Nb3Al5 (P4/mmm), Ge substituting for Al (next to 6 Al and 6 Nb), 1 in 20 by WC => density of states within about 0.4 eV of the Fermi level 0.470 states/eV per atom
CuTiGe (I4/mmm) by GGA-PBEsol => bulk modulus 150 GPa
CdMg<sub>3</sub>S<sub>6</sub>Zn<sub>2</sub> (R3m, no. 160), Vac<sub>Mg</sub> (q = 0) defect (site 2 of 3), 48-atom supercell by r²SCAN => net spin moment of the cell 1.941 μB, largest spin moment on one atom 0.412 μB
RbSb<sub>2</sub>TlZn<sub>2</sub> (P-3m1, no. 164), (11-20) surface, 9.0 Å thick film by LDA (remark: doubtful: it includes the strain energy of another functional's geometry) => surface energy 0.53 J/m2
GaAlP2 (P21/m), (001) surface, 12.9 Å film by HSE => mean distance to the nearest neighbour 2.325 Å, distance between the film's outermost nuclei 11.51 Å, shortest distance between two atoms 2.235 Å
Al<sub>3</sub>Mn<sub>4</sub> (I4/mmm, no. 139), (001) surface, 10.4 Å thick film by HSE (remark: doubtful: it includes the strain energy of another functional's geometry) => surface energy 1.29 J/m2
Al<sub>4</sub>Co<sub>5</sub>Cr (P4/mmm, no. 123) by PET-OMat-S (machine-learned potential) => elastic constant C44 139.9 GPa, Poisson's ratio (Hill average) 0.258, longitudinal speed of sound in a polycrystal 7.039 km/s, transverse speed of sound in a polycrystal 4.020 km/s, elastic Debye temperature 587.5 K
Se<sub>8</sub>SnTaZr<sub>2</sub> (Pm, no. 6) by HISS => density of states within about 0.4 eV of the Fermi level 0.173 states/eV per atom